{"compound": "gaseous InCl2(NMe3)", "system": "name: dichloro(trimethylamine)indium", "method": "CCSD(T)//ωB97X-D3(BJ)", "remark": "not checked against measurements", "vertical ionization energy [eV]": 7.73, "adiabatic ionization energy [eV]": 6.70, "vertical electron affinity [eV]": 1.80, "adiabatic electron affinity [eV]": 2.62, "anion vertical detachment energy [eV]": 3.42}
{"compound": "gaseous SeMe(OSiMe3)", "system": "name: methyl(trimethylsiloxo)selenium", "method": "CCSD(T)//ωB97X-D3(BJ)", "remark": "not checked against measurements", "vertical ionization energy [eV]": 8.29, "adiabatic ionization energy [eV]": 7.79, "adiabatic electron affinity [eV]": 0.73}
{"compound": "gaseous B(OEt)3", "system": "name: triethoxyborane (TEB)", "method": "CCSD(T)//ωB97X-D3(BJ)", "remark": "not checked against measurements", "vertical ionization energy [eV]": 10.35, "adiabatic ionization energy [eV]": 9.88}
{"compound": "gaseous NbCl5(NH3)", "system": "name: amminepentachloroniobium", "method": "CCSD(T)//ωB97X-D3(BJ)", "remark": "not checked against measurements", "vertical ionization energy [eV]": 10.54, "adiabatic ionization energy [eV]": 9.76, "vertical electron affinity [eV]": 2.58, "adiabatic electron affinity [eV]": 2.94, "anion vertical detachment energy [eV]": 3.14}
{"compound": "gaseous Fe(CO)4(PMe3)", "system": "name: tetracarbonyl(trimethylphosphine)iron", "method": "r2SCAN-D4//ωB97X-D3(BJ)", "remark": "not checked against measurements; the double hybrid and the other functionals disagree", "vertical ionization energy [eV]": 7.72, "adiabatic ionization energy [eV]": 7.12, "adiabatic electron affinity (the anion is in loosely held pieces) [eV]": 0.53}
{"compound": "gaseous Co(OAc)3", "system": "name: tris(acetato)cobalt", "method": "B2GP-PLYP-D3(BJ)//ωB97X-D3(BJ)", "remark": "not checked against measurements; spin-contaminated", "vertical ionization energy [eV]": 9.20, "adiabatic ionization energy [eV]": 8.83}
{"compound": "gaseous Co(CO)2(NO)(py)", "system": "name: dicarbonyl(nitrosyl)(pyridine)cobalt", "method": "r2SCAN-D4//ωB97X-D3(BJ)", "remark": "not checked against measurements", "vertical ionization energy [eV]": 7.29, "adiabatic ionization energy [eV]": 7.10, "vertical electron affinity [eV]": 0.54, "adiabatic electron affinity (the anion is in loosely held pieces) [eV]": 1.13}
{"compound": "gaseous Mn(OH)(CO)3", "system": "name: tricarbonyl(hydroxo)manganese", "method": "CCSD(T)//ωB97X-D3(BJ)", "remark": "not checked against measurements", "vertical ionization energy [eV]": 8.98}
{"compound": "gaseous Pt(MeCp)Me2(NH2)", "system": "name: amidodimethyl(methylcyclopentadienyl)platinum", "method": "r2SCAN-D4//ωB97X-D3(BJ)", "remark": "not checked against measurements", "vertical ionization energy [eV]": 7.66, "adiabatic ionization energy [eV]": 6.62, "adiabatic electron affinity (the anion is rearranged) [eV]": 1.08, "anion vertical detachment energy (the anion is rearranged) [eV]": 2.66}
{"compound": "gaseous Co(CO)(NO)(CNMe)", "system": "name: carbonyl(methyl isocyanide)(nitrosyl)cobalt", "method": "CCSD(T)//ωB97X-D3(BJ)", "vertical ionization energy [eV]": 6.94}
{"compound": "gaseous OsOCl4", "system": "name: tetrachlorooxoosmium", "method": "CCSD(T)//ωB97X-D3(BJ)", "remark": "not checked against measurements", "vertical ionization energy [eV]": 10.30, "adiabatic ionization energy [eV]": 10.25, "vertical electron affinity [eV]": 3.17, "adiabatic electron affinity [eV]": 3.82, "anion vertical detachment energy [eV]": 4.09}
{"compound": "gaseous SbCl3(PMe3)", "system": "name: trichloro(trimethylphosphine)antimony", "method": "ωB97M-V//ωB97X-D3(BJ)", "remark": "not checked against measurements", "vertical ionization energy [eV]": 8.82, "adiabatic ionization energy (the cation is in loosely held pieces) [eV]": 7.71, "adiabatic electron affinity [eV]": 1.53, "anion vertical detachment energy [eV]": 2.65}
{"compound": "gaseous Mn(SiH3)(CO)5", "system": "name: pentacarbonyl(silyl)manganese", "method": "r2SCAN-D4//ωB97X-D3(BJ)", "remark": "not checked against measurements; the double hybrid and the other functionals disagree", "vertical ionization energy [eV]": 9.16, "adiabatic ionization energy [eV]": 8.90}
{"compound": "gaseous CrO2H(NMe2)", "system": "name: (dimethylamido)hydridodioxochromium", "method": "r2SCAN-D4//ωB97X-D3(BJ)", "remark": "not checked against measurements", "vertical ionization energy [eV]": 9.83}
{"compound": "gaseous FeCpCl", "system": "name: chloro(cyclopentadienyl)iron", "method": "CCSD(T)//ωB97X-D3(BJ)", "remark": "not checked against measurements", "vertical ionization energy [eV]": 8.42, "vertical electron affinity [eV]": 1.13, "adiabatic electron affinity [eV]": 1.16, "anion vertical detachment energy [eV]": 1.20}
{"compound": "gaseous Nb(NtBu)Cl", "system": "name: (tert-butylimido)chloroniobium", "method": "CCSD(T)//ωB97X-D3(BJ)", "remark": "not checked against measurements", "vertical ionization energy [eV]": 6.95, "adiabatic ionization energy [eV]": 6.77, "vertical electron affinity [eV]": 1.13}
{"compound": "gaseous Ti(OMe)4(OMe2)", "system": "name: (dimethyl ether)tetramethoxotitanium", "method": "r2SCAN-D4//ωB97X-D3(BJ)", "remark": "not checked against measurements", "vertical ionization energy [eV]": 8.40, "adiabatic ionization energy [eV]": 7.88, "adiabatic electron affinity [eV]": 0.02, "anion vertical detachment energy [eV]": 0.62}
{"compound": "gaseous IrCp(OH2)", "system": "name: aqua(cyclopentadienyl)iridium", "method": "CCSD(T)//ωB97X-D3(BJ)", "remark": "not checked against measurements; a ground state's spin is unsure", "vertical ionization energy [eV]": 5.86, "adiabatic ionization energy [eV]": 5.67, "vertical electron affinity [eV]": 0.33, "adiabatic electron affinity (the anion is in loosely held pieces) [eV]": 0.80}
{"compound": "gaseous Pt(CO)3(PMe3)", "system": "name: tricarbonyl(trimethylphosphine)platinum", "method": "PBE0-D3(BJ)//ωB97X-D3(BJ)", "remark": "not checked against measurements", "vertical ionization energy [eV]": 7.70, "adiabatic ionization energy [eV]": 7.08, "adiabatic electron affinity (the anion is in loosely held pieces) [eV]": 0.48, "anion vertical detachment energy (the anion is in loosely held pieces) [eV]": 1.67}
{"compound": "gaseous Hf(NMe2)3(NSi2H6)", "system": "name: tris(dimethylamido)(disilylamido)hafnium", "method": "B2GP-PLYP-D3(BJ)//ωB97X-D3(BJ)", "remark": "not checked against measurements", "vertical ionization energy [eV]": 7.92, "adiabatic ionization energy (the cation is rearranged) [eV]": 7.11}
{"compound": "gaseous Mg(OiPr)2", "system": "name: diisopropoxomagnesium", "method": "B2GP-PLYP-D3(BJ)//ωB97X-D3(BJ)", "remark": "not checked against measurements", "vertical ionization energy [eV]": 9.14, "adiabatic ionization energy [eV]": 8.93, "adiabatic electron affinity [eV]": 0.40, "anion vertical detachment energy [eV]": 1.29}
{"compound": "gaseous ZrCl3(NiPr2)", "system": "name: trichloro(diisopropylamido)zirconium", "method": "ωB97M-V//ωB97X-D3(BJ)", "remark": "not checked against measurements", "vertical ionization energy [eV]": 8.84, "adiabatic ionization energy [eV]": 8.26, "vertical electron affinity [eV]": 0.45, "adiabatic electron affinity [eV]": 1.08, "anion vertical detachment energy [eV]": 1.62}
{"compound": "gaseous LaEt2(NH2)", "system": "name: amidodiethyllanthanum", "method": "CCSD(T)//ωB97X-D3(BJ)", "remark": "not checked against measurements", "vertical ionization energy [eV]": 7.54, "adiabatic ionization energy [eV]": 6.56, "adiabatic electron affinity [eV]": 0.38, "anion vertical detachment energy [eV]": 0.63}
{"compound": "gaseous ZrCl3(hfac)", "system": "name: trichloro(hexafluoroacetylacetonato)zirconium", "method": "r2SCAN-D4//ωB97X-D3(BJ)", "remark": "not checked against measurements", "vertical ionization energy [eV]": 10.15, "adiabatic ionization energy [eV]": 9.92, "vertical electron affinity [eV]": 2.46, "adiabatic electron affinity [eV]": 3.16, "anion vertical detachment energy [eV]": 3.68}
{"compound": "gaseous Mg(SiMe3)2", "system": "name: bis(trimethylsilyl)magnesium", "method": "r2SCAN-D4//ωB97X-D3(BJ)", "remark": "not checked against measurements", "vertical ionization energy [eV]": 6.84, "adiabatic ionization energy [eV]": 6.35, "adiabatic electron affinity [eV]": 0.64, "anion vertical detachment energy [eV]": 1.21}
{"compound": "gaseous Ti(OMe)4(SMe2)", "system": "name: (dimethyl sulfide)tetramethoxotitanium", "method": "PBE0-D3(BJ)//ωB97X-D3(BJ)", "remark": "not checked against measurements", "vertical ionization energy [eV]": 8.33, "adiabatic ionization energy [eV]": 7.45, "adiabatic electron affinity [eV]": 0.39, "anion vertical detachment energy [eV]": 1.09}
{"compound": "gaseous CoCp(PMe3)", "system": "name: (cyclopentadienyl)(trimethylphosphine)cobalt", "method": "ωB97M-V//ωB97X-D3(BJ)", "remark": "not checked against measurements", "vertical ionization energy [eV]": 5.99, "adiabatic ionization energy [eV]": 5.80}
{"compound": "gaseous ReOF4", "system": "name: tetrafluorooxorhenium", "method": "CCSD(T)//ωB97X-D3(BJ)", "remark": "not checked against measurements; a large triples correction", "vertical ionization energy [eV]": 10.84}
{"compound": "gaseous PPhCl2", "system": "name: dichloro(phenyl)phosphine", "method": "CCSD(T)//ωB97X-D3(BJ)", "remark": "not checked against measurements", "vertical ionization energy [eV]": 9.55, "adiabatic ionization energy [eV]": 8.68, "vertical electron affinity [eV]": 0.03, "adiabatic electron affinity [eV]": 1.09, "anion vertical detachment energy [eV]": 3.50}
{"compound": "gaseous Mn(CF3)(CO)4", "system": "name: tetracarbonyl(trifluoromethyl)manganese", "method": "ωB97M-V//ωB97X-D3(BJ)", "remark": "not checked against measurements", "vertical ionization energy [eV]": 8.85, "anion vertical detachment energy [eV]": 2.82}
{"compound": "gaseous SbCl3(SMe2)", "system": "name: trichloro(dimethyl sulfide)antimony", "method": "CCSD(T)//ωB97X-D3(BJ)", "remark": "not checked against measurements", "vertical ionization energy [eV]": 9.04, "adiabatic ionization energy (the cation is in loosely held pieces) [eV]": 8.42, "vertical electron affinity [eV]": 0.23, "adiabatic electron affinity [eV]": 1.63, "anion vertical detachment energy [eV]": 3.38}